Simulation summary

AlNiY3O7 [P63, no. 173] by r²SCAN+U => atomic volume 12 A^3/atom
Ti15FeO32 [I-4m2, no. 119] by r²SCAN+U => atomic volume 11 A^3/atom